DFT results

## CaLi2 in I4/mmm
DFT (PBEsol) results
electronic density of states near the Fermi level (within about 0.2 eV): 0.793 states/eV per atom
mean Fermi velocity ⟨v_F⟩: 5.129 10⁵ m/s

## dimagnesium plumbide (10-10) surface in P-3m1, 11.7-Å-thick slab
DFT (PBEsol) results
electronic density of states near the Fermi level (within about 0.2 eV): 0.422 states/eV per atom

## PdGa2Al2Ge (11-20) surface in R3m, 6.4-Å-thick slab
DFT (PBEsol) results
electronic density of states near the Fermi level (within about 0.2 eV): 0.405 states/eV per atom

## FeNiB (110) surface in Fmmm, 7.1-Å-thick slab
r2SCAN meta-GGA results
electronic density of states near the Fermi level (within about 0.2 eV): 0.648 states/eV per atom
electron spin polarization in an energy window around E_F: -38.11 %
largest local magnetic moment (spin contribution): 3.015 μB

## monoclinic Bi2Pd
DFT (PBE) results
electronic density of states near the Fermi level (within about 0.2 eV): 0.387 states/eV per atom

## CoAl3 in P4/mmm
DFT-LDA results
electronic density of states near the Fermi level (within about 0.2 eV): 0.461 states/eV per atom

## WMoN2 in Pmm2, (100) surface, 10.0 Å film
DFT (PBEsol) results
electronic density of states near the Fermi level (within about 0.2 eV): 0.485 states/eV per atom

## NiSb2 in Pnnm, (010) surface, 6.4 Å film
r2SCAN meta-GGA results
electronic density of states near the Fermi level (within about 0.2 eV): 0.844 states/eV per atom

## Pt2Si in P-62m
DFT-LDA results
electronic density of states near the Fermi level (within about 0.2 eV): 0.212 states/eV per atom

## TiNbCN in R3m, (11-20) surface, 9.3 Å film
DFT (PBEsol) results
remark: doubtful
electronic density of states near the Fermi level (within about 0.2 eV): 0.335 states/eV per atom

## ZrTi4N5 (100) surface in C2/m, 13.1-Å-thick slab
r2SCAN meta-GGA results
electronic density of states near the Fermi level (within about 0.2 eV): 0.339 states/eV per atom

## 1T-lithium titanium disulfide (10-10) surface, 11.7-Å-thick slab
DFT (PBE) results
electronic density of states near the Fermi level (within about 0.2 eV): 0.370 states/eV per atom

## Rh in Fm-3m, (110) surface, 13.4 Å film
DFT (PBE) results
electronic density of states near the Fermi level (within about 0.2 eV): 1.525 states/eV per atom

## ε-HfH2 in I4/mmm, (100) surface, 5.2 Å film
PBE+SOC results
electronic density of states near the Fermi level (within about 0.2 eV): 0.316 states/eV per atom

## γ-molybdenum monocarbide (11-20) surface, 8.7-Å-thick slab
DFT (PBE) results
electronic density of states near the Fermi level (within about 0.2 eV): 0.470 states/eV per atom

## TaW (010) surface in Cmmm, 6.9-Å-thick slab
DFT (PBE) results
electronic density of states near the Fermi level (within about 0.2 eV): 0.936 states/eV per atom

## TiWAl4 (010) surface in Amm2, 3.9-Å-thick slab
r²SCAN+SOC results
electronic density of states near the Fermi level (within about 0.2 eV): 0.733 states/eV per atom

## SnCuO2 in P4mm
optB86b-vdW+U results
electronic density of states near the Fermi level (within about 0.2 eV): 0.481 states/eV per atom
mean Fermi velocity ⟨v_F⟩: 3.119 10⁵ m/s

## W2Mo in C2/m
DFT (PBEsol) results
electronic density of states near the Fermi level (within about 0.2 eV): 0.513 states/eV per atom

## Ta5NbC6 (100) surface in C2/m, 9.4-Å-thick slab
r2SCAN meta-GGA results
electronic density of states near the Fermi level (within about 0.2 eV): 0.340 states/eV per atom

## Ru2Ir (100) surface in Immm, 9.5-Å-thick slab
r2SCAN meta-GGA results
electronic density of states near the Fermi level (within about 0.2 eV): 1.241 states/eV per atom

## Nb4C3 in R3m, (11-20) surface, 6.2 Å film
DFT (PBE) results
electronic density of states near the Fermi level (within about 0.2 eV): 0.745 states/eV per atom

## IrAl, (110) slab, thickness ≈ 11 Å
DFT (PBE) results
electronic density of states near the Fermi level (within about 0.2 eV): 0.323 states/eV per atom

## TaMoN2 (10-10) surface in P-3m1, 7.4-Å-thick slab
r2SCAN meta-GGA results
electronic density of states near the Fermi level (within about 0.2 eV): 0.404 states/eV per atom

## MoGeSi in I4mm, (110) surface, 9.2 Å film
DFT (PBEsol) results
electronic density of states near the Fermi level (within about 0.2 eV): 0.545 states/eV per atom

## anti-CdI2-type CTa2 (11-20) surface, 7.7-Å-thick slab
r2SCAN meta-GGA results
electronic density of states near the Fermi level (within about 0.2 eV): 0.567 states/eV per atom

## 3R-tantalum disulphide in R3m, free-standing 2D crystal, 4-layer
DFT-LDA results
electronic density of states near the Fermi level (within about 0.2 eV): 0.739 states/eV per atom

## quicksilver in Im-3m
WC results
electronic density of states near the Fermi level (within about 0.2 eV): 0.240 states/eV per atom
mean Fermi velocity ⟨v_F⟩: 12.31 10⁵ m/s

## MnFe2Co (110) surface in P4mm, 8.0-Å-thick slab
r2SCAN meta-GGA results
electronic density of states near the Fermi level (within about 0.2 eV): 0.834 states/eV per atom
electron spin polarization in an energy window around E_F: -54.85 %
largest local magnetic moment (spin contribution): 3.715 μB

## W3Mo2, (100) slab, approx. thickness: 13 Å, orientation: {211} (parent cubic basis), substitution: Ta for outermost W
r²SCAN+rVV10 results
electronic density of states near the Fermi level (within about 0.2 eV): 0.652 states/eV per atom

## D022 niobium trialuminide (100) surface, 7.6-Å-thick slab
DFT (PBEsol) results
electronic density of states near the Fermi level (within about 0.2 eV): 0.605 states/eV per atom

## copper monoxide (101) surface in P4_2/mmc, 10.3-Å-thick slab
PBE+U results
electronic density of states near the Fermi level (within about 0.2 eV): 0.508 states/eV per atom